Computed values

At the Boltzmann equation in the hybrid HSE06, with Ca's mass set to 87.6 level, CaO₃Pt (Cmcm) (temperature: 300, mass of: Ca, mass: 87.6) shows a share of the lattice thermal conductivity that is tunnelling between modes at 300 K by the Boltzmann equation in HSE06, with one element's mass changed of 0.71 %, a share of the heat-carrying phonons' scattering that is by four-phonon collisions at 300 K by the Boltzmann equation in HSE06, with one element's mass changed of 6.4 %, a free path beyond which half of the heat is carried at 300 K by the Boltzmann equation in HSE06, with one element's mass changed of 40.3 nm, a lattice thermal conductivity along a at 300 K by the Boltzmann equation in HSE06, with one element's mass changed of 44.27 W/(m K), a lattice thermal conductivity along b at 300 K by the Boltzmann equation in HSE06, with one element's mass changed of 10.63 W/(m K) and a lattice thermal conductivity along c at 300 K by the Boltzmann equation in HSE06, with one element's mass changed of 20.83 W/(m K).
According to DFT (r2SCAN), the (111) surface of LuGa3 (Pm-3m) has a surface energy of 0.9 J/m2.
At the DFT (r2SCAN) level, Al₄Fe₃Mn₂ (0001) (P3̄m1) shows a surface energy of 1.9 J/m2.
At the r2SCANh, of the electrons alone, at long wavelengths level, LaMoO₄ (P2₁/c) shows a refractive index of 2.344 and a birefringence of 0.324.
At the DFT (r2SCAN) level, GaS₃Sc₄ (Cmmm) shows a formation energy of -1.7 eV/atom.
According to r2SCAN+rVV10, Cu₂Se₃Te (Cc) has a density of 5.98 g/cm³, an energy above competing phases of 61 meV/atom and a cohesive energy of 3.22 eV/atom.
According to hybrid DFT (HSE06), Zn3BeS4 (P-43m) has a calculated least direct gap of 4.02 eV.
At the r2SCAN, of the electrons alone, at long wavelengths level, HfO₄Sn (P2/c) shows a birefringence of 0.057 and a refractive index of 2.057.
According to r2SCAN+U, AsLiNiO₄ (100) (Imma) has a surface energy of 1.3 J/m2.
At the Boltzmann equation in r2SCAN, with Sc's mass set to 175 level, AlO₆Sc₃ (R3̄) (temperature: 300, mass of: Sc, mass: 175.0) shows a mean lattice thermal conductivity at 300 K by the Boltzmann equation in r2SCAN, with one element's mass changed of 13.43 W/(m K), a lattice thermal conductivity in its best direction at 300 K by the Boltzmann equation in r2SCAN, with one element's mass changed of 14.07 W/(m K), a lattice thermal conductivity in its worst direction at 300 K by the Boltzmann equation in r2SCAN, with one element's mass changed of 12.14 W/(m K), a ratio of the best direction's lattice thermal conductivity to the worst's at 300 K by the Boltzmann equation in r2SCAN, with one element's mass changed of 1.16, a mean lattice thermal conductivity with one isotope of each element at 300 K by the Boltzmann equation in r2SCAN, with one element's mass changed of 13.43 W/(m K) and a mean width of the phonons, as a share of their frequency, at 300 K by the Boltzmann equation in r2SCAN, with one element's mass changed of 1.41 %.
At the derived from AMSET without the carriers' screening of phonons (r2SCAN's bands fitted to HSE06's, with spin-orbit coupling), and from the phonons' Boltzmann equation (r2SCAN) level, AgAlCd₂S₄ (I4̄) shows a peak figure of merit with electrons at 600 K for the lattice scaled from 300 K of 0.222.
According to a model fitted to full electron-phonon transport (PBEsol, on bands fitted to HSE06's, with spin-orbit coupling), chalcopyrite As₂BeSn (I4̄2d) has a best power factor with holes, as a mean over directions, by a model fitted to full matrix elements of 21 μW/(cm K²).
According to DFT (r2SCAN), Ca₄CrN₄ (Pnma) has a shear modulus of 39 GPa and a Young's modulus of 99 GPa.
According to derived from AMSET without the carriers' screening of phonons (r2SCAN's bands fitted to HSE06's, with spin-orbit coupling), and from the phonons' Boltzmann equation (r2SCAN+rVV10), Cu₂MgSe₄Si (Pmn2₁) has a peak figure of merit with electrons at 600 K for the lattice scaled from 300 K of 0.195.
At the r2SCAN, from the optical spectrum level, N₃Y₂Zr (C2/m) shows a plasma energy of the free electrons of 5.17 eV.
At the DFT (r2SCAN) level, CuAl2-type NiTa₂ (110) (I4/mcm) (spin-unpolarized) shows a surface energy of 3.0 J/m2.
At the strained cells' levels (r2SCAN, without spin-orbit coupling) level, Bi₂Se₃ (Pnma) shows an electrons' deformation potential of 1.8 eV.
According to r2SCAN+rVV10, BiIn₄Te₃ (I4/mmm) has a volume of 30 Å³/atom.
At the hybrid DFT (HSE06) level, AsCu₂S₃ (Cmc2₁) shows a calculated band gap of 0.0 eV.
According to hybrid DFT (HSE06), LiSe₂Tb (R3̄m) (remark: 4f levels left out) has a calculated least direct gap of 3.52 eV.
At the DFT (r2SCAN) level, KTa3O8 (P21/c) shows a volume of 13 Å³/atom.
According to DFT (r2SCAN), CsCl-type CaO has a magnetic moment of 0.0 μB/atom.
At the DFT (r2SCAN) level, NiYZn (213̄1) (P6̄2m) (spin-unpolarized) shows a surface energy of 1.4 J/m2.
According to phonons alone in r2SCAN, at 300 K, Ag₂Si₂Sr (I4/mmm) has a mean free path of electrons at 300 K in r2SCAN of 15.4 nm.